Simulation summary

[LDA] L21 MnRh2Al (110), 6.3 Å thin film (remark: doubtful: it includes the strain energy of another functional's geometry): surface energy σ = 2.58 J/m2
[HSE12] Rh2Sn (space group Pnma), (110) surface, 5.0 Å film: work function Φ = 4.41 eV
[r2SCAN] CaLaCuTe3 (space group Cmcm), neutral copper antisite on the tellurium site (Cu_Te) (6-fold site), simulation box of 36 atoms (remark: doubtful: the result may have an error that comes from the set-up or the analysis): mean outward relaxation of the nearest neighbours around the defect = -0.155 Å
[PET-MAD-S 1.6 (machine-learned potential)] La2CuIn7 (space group P4mm), neutral missing indium atom (v_In) (site 2 of 5), 30-atom supercell, referenced to the pure elements: energy of formation = -0.17 eV
[OFR2] ordered NiSi0.875Ge0.125 (space group R3) (remark: doubtful: it includes the strain energy of another functional's geometry): E_form = -0.33 eV/atom
[HSE06] HgS (100) (space group Pmmn), 4.2 Å thin film: E_vac − E_CBM = 3.91 eV
[r2SCAN] Si11C (space group P-4m2), neutral C vacancy, 48-atom cell, Si-rich: energy of formation = 2.37 eV
[PBEsol] WPt3Ni (010) (space group C2/c), 13.7 Å thin film: surface energy σ = 2.57 J/m2
[HSE06] InVSe2 (space group P-6m2), cadmium-on-indium substitution (Cd_In), on 1 of 9 sublattice sites: energy of substitution = 0.08 eV
[r2SCAN+SOC] K2MnH6 (space group Fm-3m) (remark: doubtful): mh* (harmonic average over directions) = 2.469 m₀
[MS1] Pd5ZnBi (space group P4/mmm): N(E) within ~0.4 eV of EF = 0.559 states/eV per atom
[PET-MAD-S 1.6 (machine-learned potential)] BeCuSeTe (space group Cc): Hill shear modulus = 17.35 GPa, Hill-averaged Young's modulus = 47.55 GPa, ω_max(Γ) of the simulation cell = 493.4 cm-1, excess enthalpy over a mechanical mixture of I-42d Be2SeTe and I-42d Cu2SeTe = 42.04 meV per atom, ν_VRH = 0.371, longitudinal sound velocity vl (polycrystalline) = 3.927 km/s
[PBEsol] Ca3Zn3Cd (space group Imm2): longitudinal sound velocity vl (polycrystalline) = 3.811 km/s, transverse elastic wave velocity in the polycrystal = 2.046 km/s, Debye temperature ΘD from the average sound velocity = 234.4 K
[SCAN+rVV10] ZrVSi2O7 (space group C2), neutral native zirconium interstitial (Zr_i), 33-atom supercell, referenced to the pure elements (remark: doubtful: it includes the strain energy of another functional's geometry): energy of formation = 4.01 eV
[HSE06] KNaPH (11-20) (space group P3m1), 7.4 Å thin film: valence band maximum below the vacuum level = 3.09 eV
[PBEsol] Sr2Pd4InAs3 (space group C222), Cd substituting for Pd (site 1 of 3), 1 in 12: N(E) within ~0.4 eV of EF = 0.486 states/eV per atom